Calculated properties

compound & system & method & remark & E(+1/0) − E$_V$, with E$_V$ of Ge [eV] & CTL (+1/0) depth below the Ge CBM [eV] & (+1/0) charge transition level above the a-GeO$_2$ VBM [eV] & energy from the +1/0 transition level up to the amorphous GeO$_2$ CBM [eV] \\
\hline
near-interface H interstitial in GeO$_2$/Ge(001) & 3.7 Å from interface 1 in a-GeO$_2$, bonded to 1 O for q = +1 and to 1 O for q = -1 & HSE06 & one site in one model; the H stays a proton, with its electrons on the stack's own atoms; this method missed its lab check & 0.61 & 0.06 & 4.05 & 1.14 \\